DFT results

We ran r²SCAN on BaSb₂O₄ [C2/c] and found that its energy of formation is -1.91 eV/atom.

We ran r²SCAN+rVV10 on Cs2Mn7As4Te2 [Pmm2] and found that its energy of formation is -0.64 eV/atom.

We ran r²SCAN on Zr2MnGe2 [P4/mbm] and found that its energy of formation is -0.70 eV/atom.

When GdRhPtSi [Cmcm] is calculated with r²SCAN, the energy of formation is -1.27 eV/atom.

When LiV₃S₄ [P3̄m1] is calculated with r²SCAN, the energy of formation is -1.34 eV/atom.

When CrIr₂Zn [P6₃/mmc] is calculated with r²SCAN, the energy of formation is -0.19 eV/atom.

When Ca4TeSeS2 [R-3m] is calculated with r²SCAN, the energy of formation is -2.26 eV/atom.

When TiNF [Pmmn] is calculated with r²SCAN+D3, the energy of formation is -2.48 eV/atom.